Calculated properties

formula; space group; system; functional; remark; density of states N(E) averaged over approximately EF ± 0.4 eV [states/eV per atom]
V2MoFe; No. 123; neutral vacancy on the Mo sublattice (v(Mo)), 32-atom supercell; r2SCAN meta-GGA; doubtful: the average over energy may be far from the value at the Fermi level itself, and can even change the other way; 0.734
Ti4N; No. 65; neutral N self-interstitial (N(i)), 30-atom supercell; HSE12s; -; 0.481
Sc2Ir3Rh3B4; No. 10; Pt incorporated on the Ir sublattice (Pt(Ir)) (site 1 of 2), substitution level 1/6; HSE06 hybrid DFT; -; 0.245
TiVGe; I4/mmm; neutral N interstitial, 30-atom cell; DFT (PBEsol); -; 0.540
Ta5NbRh2; P-4m2; neutral Ta vacancy (site 1 of 2), 32-atom cell; r2SCAN+SOC; -; 0.705
HfZr3Ti4N4; Pm; O substituting for N (next to 5 Ti and 1 Zr), 1 in 8; HSE06 hybrid DFT; -; 0.352
YRhPdIn; No. 216; -; N12; -; 0.631
Sc6ZrS8; No. 225; neutral Zr on the Sc site (Zr(Sc)), 30-atom supercell; DFT (PBEsol); -; 0.473
Sr2RuGa6; P-3; Sn substituting for Ga, 1 in 18; r2SCAN meta-GGA; -; 0.399
Y2Hf2N3; No. 12; neutral vacancy on the Y sublattice (V(Y)), 35-atom supercell; HISS; -; 0.289
Ti2NiPd5; No. 139; -; r2SCAN meta-GGA; doubtful: the average over energy may be far from the value at the Fermi level itself, and can even change the other way; 0.792
Ru3IrNiAl5; No. 99; Cu incorporated on the Ni sublattice (Cu(Ni)), substitution level 1/4; HSE06 hybrid DFT; -; 0.269
ordered W0.2Mo0.8Ge2; No. 69; As incorporated on the Ge sublattice (As(Ge)) (next to 5 Ge, 2 Mo and 3 W), substitution level 1/30; rev-vdW-DF2; -; 0.263
Mg3LaAl8; No. 156; Ge incorporated on the Al sublattice (Ge(Al)) (site 1 of 4), x_Ge = 12.5%; r2SCAN+SOC; -; 0.414
Hf4TaSe5Te5; No. 156; -; TASK; doubtful: the cell's symmetry or starting geometry may have kept it from a lower structure; 0.194
Zr3Ti3Sn2Si; No. 189; Mo incorporated on the Zr sublattice (Mo(Zr)), substitution level 1/9; HSE06 hybrid DFT; -; 0.325